First-principles data

Calculations on CH₂CHCH₂-covered Al-terminated NiAl(100) (in-plane cell area 1.0 nm²) with rev-vdW-DF2 (remark: not checked against measurements; a forced packing, past saturation) yield an average formation energy per adsorbate at a coverage of 7.0 nm⁻², relative to gas-phase CH₄ and H₂ of 2.66 eV. With r2SCAN+rVV10//rev-vdW-DF2, we obtain for SiH overlayer on Ti₅Si₃(0001) with both Si and Ti exposed (in-plane cell area 1.44 nm²) (remark: not checked against measurements; run without spin, with rev-vdW-DF2's change with spin added; the program warned about an electronic state) an average formation energy per adsorbate at a coverage of 0.7 nm⁻², relative to gas-phase SiH₄ and H₂ of -0.85 eV, an average formation energy per adsorbate at a coverage of 4.2 nm⁻², relative to gas-phase SiH₄ and H₂ of -0.79 eV and an average formation energy per adsorbate at a coverage of 13.9 nm⁻², relative to gas-phase SiH₄ and H₂ of -0.38 eV. Calculations on an adlayer of atomic B on Rh(100) (1.16 nm² cell) with optB88-vdW//rev-vdW-DF2 yield an average formation energy per adsorbate at a coverage of 0.9 nm⁻², relative to gas-phase BH₃ and H₂ of -2.10 eV, an average formation energy per adsorbate at a coverage of 2.6 nm⁻², relative to gas-phase BH₃ and H₂ of -2.09 eV, an average formation energy per adsorbate at a coverage of 5.2 nm⁻², relative to gas-phase BH₃ and H₂ of -1.98 eV and an average formation energy per adsorbate at a coverage of 7.7 nm⁻², relative to gas-phase BH₃ and H₂ of -1.87 eV. Calculations on atomic N adlayer on Al-terminated Ni₂Al₃(10-11) (in-plane cell area 1.21 nm²) with optB88-vdW//rev-vdW-DF2 (remark: not checked against measurements; lies above a mixture of thinner and denser layers in rev-vdW-DF2) yield a mean energy of formation per adsorbate from N₂(g) at 6.6 per nm² of -1.72 eV and a mean energy of formation per adsorbate from N₂(g) at 8.3 per nm² of -1.60 eV. Calculations on an adlayer of CN on Al/Ru-terminated RuAl(110) (1.01 nm² cell) with RPBE//rev-vdW-DF2 (remark: not checked against measurements) yield a ΔEf per adsorbate at θ = 1.0 nm⁻² (ref. CH₄(g), NH₃(g), H₂(g)) of 2.37 eV, a ΔEf per adsorbate at θ = 3.0 nm⁻² (ref. CH₄(g), NH₃(g), H₂(g)) of 2.38 eV, a ΔEf per adsorbate at θ = 3.9 nm⁻² (ref. CH₄(g), NH₃(g), H₂(g)) of 2.37 eV, a ΔEf per adsorbate at θ = 5.9 nm⁻² (ref. CH₄(g), NH₃(g), H₂(g)) of 2.46 eV, a ΔEf per adsorbate at θ = 7.9 nm⁻² (ref. CH₄(g), NH₃(g), H₂(g)) of 2.61 eV and a ΔEf per adsorbate at θ = 9.9 nm⁻² (ref. CH₄(g), NH₃(g), H₂(g)) of 2.99 eV. With rev-vdW-DF2, we obtain for CHC* on Al/Cu-terminated η2-CuAl(001) (b < c < a) (in-plane cell area 1.23 nm²) (remark: not checked against measurements) an average formation energy per adsorbate at a coverage of 0.8 nm⁻², relative to gas-phase CH₄ and H₂ of 3.58 eV. With RPBE//rev-vdW-DF2, we obtain for Al(CH₃)* on Al/Cu-terminated θ-CuAl₂(101) (in-plane cell area 1.41 nm²) (remark: not checked against measurements; at best metastable in rev-vdW-DF2) an average formation energy per adsorbate with respect to solid Al, CH₄ gas and H₂ gas, 11.4 adsorbates/nm² of 1.15 eV. With rev-vdW-DF2, we obtain for an adlayer of CN on Ir(100) (1.19 nm² cell) a ΔEf per adsorbate at θ = 0.8 nm⁻² (ref. CH₄(g), NH₃(g), H₂(g)) of 1.57 eV, a ΔEf per adsorbate at θ = 3.4 nm⁻² (ref. CH₄(g), NH₃(g), H₂(g)) of 1.60 eV, a ΔEf per adsorbate at θ = 5.0 nm⁻² (ref. CH₄(g), NH₃(g), H₂(g)) of 1.74 eV, a ΔEf per adsorbate at θ = 6.7 nm⁻² (ref. CH₄(g), NH₃(g), H₂(g)) of 1.91 eV, a ΔEf per adsorbate at θ = 7.6 nm⁻² (ref. CH₄(g), NH₃(g), H₂(g)) of 2.08 eV and a ΔEf per adsorbate at θ = 8.4 nm⁻² (ref. CH₄(g), NH₃(g), H₂(g)) of 2.22 eV.